Compound  Space group  Case  Method  Remark  Result
bare Co(0001)  -  HfCl4 adsorbed on a full inhibitor layer of (dimethylamino)trimethylsilane (bound by SiMe3(NMe2) → SiC5H14N* + ½ H2; 2.0 per nm²), 1.47 nm² cell  optB88-vdW//r²SCAN+rVV10  not checked against measurements; it binds more strongly between the inhibitors  energy of molecular adsorption, with negative values meaning bound -0.78 eV
amorphous InGaZnO4 of low density (5.24 g/cm³)  -  Ga atom (neighbours O at 1.81, 1.82 and 1.85 Å; nearest metal Ga at 3.12 Å; 1.74 Å from the defect) with the most spin in its sphere at an O vacancy (charge +1; the missing O was bonded to 2 Ga and 2 Zn; nearest metals Ga at 1.7 Å, Ga at 1.9 Å, Zn at 2.5 Å, Zn at 3.3 Å and Zn at 3.7 Å)  LAK on r²SCAN geometries  not checked against measurements; a learned potential made the glass; the isotropic part lacks core polarization; this form is never the stable one in HSE06  isotropic ⁶⁹Ga hyperfine interaction A_iso 1008 MHz; ⁶⁹Ga principal HFCC (smallest in magnitude) 949 MHz; principal ⁶⁹Ga HFCC (middle in magnitude) 952 MHz; ⁶⁹Ga HFC tensor principal value of greatest magnitude 1122 MHz
AlN(10-10) with 1 ML NH2 atop surface Al and 1 ML H atop surface N (one per site)  -  band of the rock of NH2 bonded to Al (mixed with the Al-N stretch of NH2 bonded to Al; 4 modes per cell) at the reacting site before the step N-H* + Hf(NMe2)4 → N-Hf(NMe2)3* + HNMe2, 0.9 nm² cell  r²SCAN+rVV10  less sure, as it couples to atoms that were held  mean harmonic wavenumber weighted by IR intensity 726 cm-1; ν̃_harm with H replaced by ²H 552 cm-1
OH-terminated amorphous Al2O3 (7.2 OH nm⁻²)  -  reaction O-H* + SiHCl3 → O-SiHCl2* + HCl, 1.11 nm² cell  ωB97M-V//r²SCAN+rVV10  r2SCAN+rVV10 missed its lab check on barriers; includes a surface proton's move; one patch of a glass that a learned potential made; other bonds change too; the slab has a lower form  ΔE‡ (from the adsorbed state) 0.11 eV
5-layer stack of WS2 in AbA BcB AbA BcB CaC stacking  -  sites lettered from the bottom, anions in capitals  rev-vdW-DF2 with spin-orbit coupling  not checked against measurements  V_2 − V_1 (mean electrostatic potential at each layer's atoms, layers numbered from the bottom) -50.7 mV; V_3 − V_2 (mean electrostatic potential at each layer's atoms, layers numbered from the bottom) 59.3 mV; V_4 − V_3 (mean electrostatic potential at each layer's atoms, layers numbered from the bottom) -60.3 mV; V_5 − V_4 (mean electrostatic potential at each layer's atoms, layers numbered from the bottom) -68.5 mV
abstraction reaction TaI5 + H → TaI4 + HI in the gas phase  -  -  ωB97X-D3(BJ)  -  ΔS‡(298 K, 1 bar) relative to separated reactants on the doublet surface -74.2 J/(mol K); ΔZPVE from the separated reactants to the doublet TS 2.1 kJ/mol
amorphous In-Ga-Zn-O (In:Ga:Zn = 3:1:2)  -  O atom (bonded to 2 Ga and 2 Zn; 3.57 Å from the defect) at an O vacancy holding two H (charge 0; as two H on metals; the missing O was bonded to 2 In, 1 Ga and 1 Zn; nearest metals In at 2.1 Å, In at 2.1 Å, Ga at 2.3 Å, Zn at 2.8 Å and Ga at 3.3 Å)  LAK on r²SCAN geometries  such values missed their lab check; a learned potential made the glass; includes a lasting rearrangement of the glass  ¹⁷O quadrupolar coupling constant C_Q -3.44 MHz
an adlayer of atomic P on Cu(111)  -  0.9 nm² cell  RPBE//rev-vdW-DF2  -  E_form per adsorbate (mean, 1.1 nm⁻², reference states PH3(g), H2(g)) -0.06 eV; E_form per adsorbate (mean, 4.4 nm⁻², reference states PH3(g), H2(g)) -0.28 eV; E_form per adsorbate (mean, 6.7 nm⁻², reference states PH3(g), H2(g)) -0.27 eV; E_form per adsorbate (mean, 8.9 nm⁻², reference states PH3(g), H2(g)) -0.23 eV; E_form per adsorbate (mean, 11.1 nm⁻², reference states PH3(g), H2(g)) -0.17 eV; E_form per adsorbate (mean, 13.3 nm⁻², reference states PH3(g), H2(g)) -0.13 eV
the gas-phase reaction SiCl3(CH2CH2CH3) + Si(NH2)3 → SiCl2(CH2CH2CH3) + SiCl(NH2)3  -  second reactant: a molecular model of a K centre, which is a threefold Si with an unpaired electron; surface modeled: silicon nitride  ωB97M-V//ωB97X-D3(BJ)  not checked against measurements  298 K activation enthalpy for the doublet channel measured from the separated-reactant asymptote 34.4 kJ/mol
gaseous GaHI⁻  -  singlet, anion of: hydridoiodogallium  ωB97X-D3(BJ)  -  Ga–H distance 1.699 angstrom; Ga–I distance 2.763 angstrom; bond angle ∠(H–Ga–I) 92 deg
oxygen interstitial defect in a-In-Zn-O, In/Zn = 1/3  -  at a site where it rests at charge 0 as a peroxide ion, with O bonded to Zn at 1.94 Å, Zn at 2.08 Å, Zn at 2.15 Å, and O bonded to Zn at 1.99 Å, Zn at 2.14 Å, Zn at 2.29 Å  HSE  a learned potential made the glass; not checked against measurements, and a related check on crystals missed; a single hole may be bound too weakly; one site in one model; includes a lasting rearrangement of the glass; a lower form of another sort isn't counted  charge-state transition level (0/-) under the CBM -0.25 eV; charge-state transition level (-/2-) under the CBM 1.28 eV; charge-state transition level (0/-) referenced to the VBM 2.32 eV; charge-state transition level (-/2-) referenced to the VBM 0.78 eV
OH-terminated amorphous SiO2 (4.1 OH nm⁻²)  -  (1,3-cyclohexadiene)(p-cymene)ruthenium adsorbed on a full inhibitor layer of acetic acid (bound by AcOH + OH* → C2H3O2* + H2O; 3.4 per nm²), 1.45 nm² cell, gas at 10 Pa  transition-state theory on HSE06-D3(BJ)//r²SCAN+rVV10  not checked against measurements; one patch of a glass that a learned potential made; the slab has a lower form; with estimated vibrations  log10(θ) at adsorption-desorption equilibrium for the intact molecule, 250 °C, reactions ignored -7.0
Ru2Al3  I4/mmm  0.2 at.% excess Al  RPBE + transition-state theory with r²SCAN vibrations  the same calculation in r2SCAN missed its lab check on diffusion in compounds; uses lower magnetic states in which it wasn't relaxed; a lower path may exist  Arrhenius activation energy of the c-axis mass-transport diffusion coefficient of Ru (not the tracer coefficient) at 300 °C 3.34 eV; log10 D_Ru (cm²/s) at 100 °C, ∥ c, net transport, not tracer -48.4; log10 D_Ru (cm²/s) at 300 °C, ∥ c, net transport, not tracer -32.6; log10 D_Ru (cm²/s) at 400 °C, ∥ c, net transport, not tracer -28.2
Mo (110), bare  -  reaction [C4H9S]* + SiH3(NiPr2) → NiPr2* + [C4H9S]SiH3 (SiH3(NiPr2) = (diisopropylamino)silane) at a full inhibitor layer of butanethiol (bound by BuSH → C4H9S* + ½ H2; 5.9 per nm²), less one molecule per cell,, 1.54 nm² cell, gas at 10 Pa  transition-state theory on optB88-vdW//r²SCAN+rVV10  not checked against measurements; from a constrained structure, not a true saddle; with estimated vibrations  log10[k(250 °C)/s⁻¹] for the adsorbed precursor state reacting -28.6
Ru in place of one Al atom 4.2 Å below the Al/Ni-terminated NiAl(110) surface  -  -  r²SCAN+rVV10 on rescaled rev-vdW-DF2 geometries  the same calculation in rev-vdW-DF2 missed its lab check on pure metals  ΔE_sub (Ru from Ru(s), Al to Al(s)) 2.27 eV
diamond (C)  -  substitutional W impurity  r²SCAN  -  closest tungsten–carbon distance, charge state -1 1.86 angstrom; W displacement from the ideal lattice site, charge state -1 0.01 angstrom